{"compound": "YHPo", "space_group": "P-6m2", "system": "temperature: 300, bands: hse06, carriers: holes, doping: 19", "method": "AMSET (r2SCAN's bands fitted to HSE06's, with spin-orbit coupling)", "AMSET-calculated hole mobility μh at room temperature [cm² V⁻¹ s⁻¹]": 191, "AMSET-calculated p-type mobility at room temperature along the axis with the second-highest mobility [cm² V⁻¹ s⁻¹]": 252, "polar optical phonon (POP) fraction of intrinsic hole scattering at room temperature [%]": 96, "inverse hole lifetime due to polar phonons in the impurity-free crystal at room temperature [per ps]": 21.2, "μh (p = 10¹⁹ cm⁻³, 300 K, AMSET) [cm² V⁻¹ s⁻¹]": 185, "AMSET electrical conductivity at room temperature for a hole concentration of 10¹⁹ cm⁻³ [S/cm]": 297}
{"compound": "NaZn₂GaTe₄", "space_group": "I4̄2m, tetragonal", "method": "a fit to the RPA's screening (on r2SCAN's bands)", "range-separation parameter of the model dielectric function [Å⁻¹]": 1.12}